DFT results

We ran r2SCAN on Hf2Fe3Co in P63/mmc and found that its B0 is 155 GPa.
We ran r2SCAN on the (021) surface plane of Gd3Pt in Pnma and found that its E_surf is 1.0 J/m².
We ran HSE06, as a correction to r2SCAN+rVV10 on the (100) surface plane of ordered Mg0.2Hg0.8Te in I-4 and found that its IP (HSE06, most stable facet) is 5.14 eV and its HSE06 electron affinity is 4.38 eV.
When Ta12V36BC12 in Pm (spin-unpolarized) is calculated with r2SCAN, the formation enthalpy is -0.4 eV per atom.